Calculated properties

HSE predicts that TiBa2OS3 [Immm] has a volume of 22.3 Å³ per atom.
HSE predicts that PbSiC [P-3m1] has a volume of 21.4 Å³ per atom.